{"formula": "CaCN2", "sg": "R-3m", "case": "N self-interstitial, defect formation energy minimized over growth conditions", "xc": "r²SCAN with HSE06 band edges", "formation energy at the VBM for charge state +1 [eV]": 3.10, "formation energy at the VBM for charge state 0 [eV]": 5.01, "formation energy at the VBM for charge state -1 [eV]": 7.01, "formation energy at the VBM for charge state -2 [eV]": 10.16, "formation energy at the VBM for charge state -3 [eV]": 14.49}
{"formula": "YVO4", "sg": "Cmcm", "case": "F-on-O substitution, Wyckoff position 8f (0, 0.26, 0.06), at the chemical potential limit most favorable to the defect", "xc": "r²SCAN with HSE06 band edges", "remark": "further charges may be stable", "formation energy at the VBM for charge state +1 [eV]": -2.26, "formation energy at the VBM for charge state 0 [eV]": 1.22}
{"formula": "Cu2CdSiTe2Se2", "sg": "Fmm2", "case": "Ni-on-Cu substitution, defect formation energy minimized over growth conditions", "xc": "r²SCAN+rVV10 with HSE06 band edges", "formation energy at the VBM for charge state +1 [eV]": 0.63, "formation energy at the VBM for charge state 0 [eV]": 1.12, "formation energy at the VBM for charge state -1 [eV]": 2.35}
{"formula": "cubic In2O3", "case": "Li interstitial, defect formation energy minimized over growth conditions", "xc": "r²SCAN with HSE06 band edges", "formation energy at the VBM for charge state +1 [eV]": -2.06, "formation energy at the VBM for charge state 0 [eV]": 0.51}
{"formula": "Mg6Se5S", "sg": "C2/m", "case": "Li-on-Mg substitution, 8j position, fractional coordinates 0.24, 0.34, 0.75, at the defect's most favourable allowed chemical potentials", "xc": "r²SCAN with HSE06 band edges", "remark": "further charges may be stable", "formation energy at the VBM for charge state 0 [eV]": 0.97, "formation energy at the VBM for charge state -1 [eV]": 1.09}
{"formula": "ordered Mg0.75Zn0.25S", "sg": "P-43m", "case": "Li-on-Zn substitution, defect formation energy minimized over growth conditions", "xc": "r²SCAN with HSE06 band edges", "formation energy at the VBM for charge state +1 [eV]": 1.11, "formation energy at the VBM for charge state 0 [eV]": 1.13, "formation energy at the VBM for charge state -1 [eV]": 2.20}
{"formula": "Cu2HgSnS4", "sg": "I-42m", "case": "Sn on the Cu site, defect formation energy minimized over growth conditions", "xc": "r²SCAN with HSE06 band edges", "remark": "further charges may be stable", "formation energy at the VBM for charge state +3 [eV]": 0.28, "formation energy at the VBM for charge state +2 [eV]": 0.61, "formation energy at the VBM for charge state +1 [eV]": 0.97, "formation energy at the VBM for charge state 0 [eV]": 1.65}
{"formula": "BaCu6Ge2S8", "sg": "Pbcm", "case": "missing Cu atom, 8e site at (0.44, 0.59, 0.55), most favorable growth conditions for the defect", "xc": "r²SCAN with HSE06 band edges", "formation energy at the VBM for charge state 0 [eV]": 1.09, "formation energy at the VBM for charge state -1 [eV]": 1.18}
{"formula": "ZnTe", "sg": "P63mc", "case": "Zn on Te's site, site 2b at 1/3 2/3 0.22, in the growth that favours it most", "xc": "r²SCAN+rVV10 with HSE06 band edges", "formation energy at the VBM for charge state -4 [eV]": 11.32}
{"formula": "Al2CS", "sg": "P-4m2", "case": "Fe on Al's site, in the growth that favours it most", "xc": "r²SCAN with HSE06 band edges", "formation energy at the VBM for charge state +3 [eV]": 2.26, "formation energy at the VBM for charge state +2 [eV]": 1.27, "formation energy at the VBM for charge state +1 [eV]": 1.41, "formation energy at the VBM for charge state 0 [eV]": 2.21, "formation energy at the VBM for charge state -1 [eV]": 3.77}
{"formula": "BaSb2Se4", "sg": "P2_1/c", "case": "Sb on the Se site, 4e site at (0.4, 0.08, 0.4), most favorable growth conditions for the defect", "xc": "r²SCAN+rVV10 with HSE06 band edges", "remark": "further charges may be stable", "formation energy at the VBM for charge state +3 [eV]": 0.99, "formation energy at the VBM for charge state +2 [eV]": 0.55, "formation energy at the VBM for charge state +1 [eV]": 0.71, "formation energy at the VBM for charge state 0 [eV]": 1.28, "formation energy at the VBM for charge state -1 [eV]": 1.84}
{"formula": "ZnAlSbTe", "sg": "R3m", "case": "Fe-on-Zn substitution, defect formation energy minimized over growth conditions", "xc": "r²SCAN+rVV10 with HSE06 band edges", "formation energy at the VBM for charge state +1 [eV]": 0.93, "formation energy at the VBM for charge state 0 [eV]": 1.02, "formation energy at the VBM for charge state -1 [eV]": 2.18, "formation energy at the VBM for charge state -2 [eV]": 4.77}